Q: What does HISS give for Cd2HgBe2S5 (R3m)?
A: The calculated band gap is 2.49 eV.

Task: estimate the PBEsol result for LiMgSeCl (R3m, rhombohedral).
Answer: heat of formation -1.49 eV per atom

Task: estimate the PBEsol result for NaFeS3 (R-3, rhombohedral) (+1% biaxial strain in the (0001) plane).
Answer: atomic volume 18.8 A^3/atom

Q: What does r2SCAN give for MgCd2Zn2Se5 (Imm2) (remark: without LO-TO splitting)?
A: The highest phonon wavenumber at q = 0 (without LO–TO splitting) is 321 cm-1.

Q: What does PBEsol give for NaAgAl2S2Te2 (C2, monoclinic) (remark: without LO-TO splitting)?
A: The highest phonon wavenumber at q = 0 (without LO–TO splitting) is 424 cm-1.

Q: What does HSE06 give for MgGaTlSe2Te2 (C2, monoclinic) (+4.5% shear strain between [001] and [010])?
A: The calculated band gap is 1.25 eV.

Task: estimate the r2SCAN result for chalcopyrite CuInSe2.
Answer: bulk modulus 61 GPa
In the lab, it shows a bulk modulus of 53.6 GPa (chalcopyrite).

Task: estimate the PBEsol result for Ti2Mo2C3 (C2/m).
Answer: DOS within ~0.2 eV of EF 0.367 states/eV per atom

Task: estimate the OFR2 result for HfNb5Pd2 (Immm, orthorhombic) (+2% biaxial strain in the (100) plane).
Answer: DOS within ~0.2 eV of EF 1.069 states/eV per atom, E_strain 4.633 meV/atom and mean in-plane normal stress in the tension-positive convention 2.416 GPa

Task: estimate the PBEsol result for Pb3S4 (Pbam, orthorhombic).
Answer: atomic volume 25.4 A^3/atom

Q: What does HSEsol give for InGa2AlAs4 (P3m1, trigonal)?
A: The calculated band gap is 0.98 eV.

Task: estimate the HSE06 result for CsSnH2Br (Cm, monoclinic).
Answer: me* 0.50 m0

Task: estimate the GFN1-xTB (tight binding) result for InGa4P5 (I-4, tetragonal).
Answer: lowest zone-center optical phonon frequency (negative if imaginary) 87.74 cm-1

Q: What does HSE06+BSE give for B3 BeS (-2% biaxial strain in the (111) plane)?
A: The refractive index at λ = 589 nm from the Bethe–Salpeter equation is 2.507.

Task: estimate the PBEsol result for CuF3 (R-3c, rhombohedral) (+2.4% biaxial strain in the (10-10) plane).
Answer: lowest zone-center optical phonon frequency (negative if imaginary) 72.53 cm-1

Task: estimate the MACE-MPA-0+D3(BJ) (machine-learned potential) result for ScBiSe2Cl2 (Cm).
Answer: isotropic shear modulus μ (Hill approximation) 13.43 GPa, Young's modulus E in the Hill approximation 34.47 GPa, highest Gamma-point phonon wavenumber of the calculated cell 295.5 cm-1, enthalpy of mixing ΔH_mix from the P63mc end members BiSeCl and ScSeCl -15.79 meV/atom and Voigt-Reuss-Hill Poisson ratio ν_VRH 0.283

Task: estimate the TPSSh result for TaPtGa (F-43m, cubic).
Answer: calculated minimum direct energy gap 1.504 eV

Q: What does PBEsol give for MgHgSe2 (C2/m, monoclinic)?
A: The isotropic shear modulus μ (Hill approximation) is 13.30 GPa, the Young's modulus E in the Hill approximation is 34.25 GPa, the Voigt-Reuss-Hill Poisson ratio ν_VRH is 0.287, the longitudinal sound speed in the polycrystalline material is 2.601 km s⁻¹ and the aggregate shear-wave velocity VS is 1.421 km s⁻¹.

Task: estimate the PBEsol result for Rh2PtCu3 (Amm2, orthorhombic) (remark: without LO-TO splitting).
Answer: highest phonon wavenumber at q = 0 (without LO–TO splitting) 242 cm-1

Task: estimate the r2SCAN result for NaAgPtF6 (P312, trigonal).
Answer: atomic volume 15.0 A^3/atom

Q: What does HSE06 give for SrCu2 (I41/amd)?
A: The DOS within ~0.2 eV of EF is 0.353 states/eV per atom.

Task: estimate the r2SCAN result for SrMgSb (I4/mmm, tetragonal) (at 4 GPa).
Answer: cell parameter a 4.489 Å, length of lattice vector c 16.29 Å, calculated density 4.728 g/cm3, ⟨dNN⟩ 3.108 Å, minimum first-shell coordination distance d_min of Sb 3.036 Å and first-shell Sb bond distance (max.) 3.348 Å

Q: What does HSE06 give for R-Nb2O5 (C2/m) (+1.8% shear strain between [010] and [001])?
A: The calculated minimum direct energy gap is 4.426 eV.
In experiments on unstrained Nb2O5 (orthorhombic, Pbam), the band gap is 3.5 eV.

Task: estimate the PET-OMAD-S (machine-learned potential) result for PtSe (R3m) (+3% biaxial strain in the (0001) plane).
Answer: atomic volume 19.3 A^3/atom